Simulation summary

crystal  space group  theory  remark  energy of mixing ΔE$_{mix}$ (reference states: LiAl$_5$O$_8$ and CuAl$_5$O$_8$, both in space group Pmna) [meV per atom]
LiCuAl$_{10}$O$_{16}$  P2/m  RPBE  doubtful: it includes the strain energy of another functional's geometry  2.898